Computed values

ωB97M-V//r2SCAN+rVV10 run on Hf(OiPr)4 adsorbed on amorphous SiO2 with 4.1 Si-CH3 per nm², non-dissociative adsorption, θ = 0.34 nm⁻² (remark: not checked against measurements; one small patch, and a learned potential made the glass; counts from the monomer, though the vapour can be largely dimers; at best metastable, as a reacted form is lower in r2SCAN+rVV10) finished: adsorption energy (negative if bound) = -1.08 eV